{"compound": "Sm4Re3Al5", "space_group": "C2221, #20", "system": "(010) surface", "method": "r2SCAN", "work function Φ [eV]": 3.87}
{"compound": "SrZr2CN2", "space_group": "P-3m1, #164", "system": "(01-13) surface", "method": "r2SCAN", "work function Φ [eV]": 2.23}